## francium gold oxide (FrAuO2) [Cmcm]
r²SCAN+rVV10 results
effective electron mass in the c direction: 0.82 m_0
electron m* (∥ a): 3.9 m_0
electron effective mass along the b axis: 10 m_0

## CsNp2F8 [C2/m]
DFT (r2SCAN) results
magnetization M: 0.64 μ_B/atom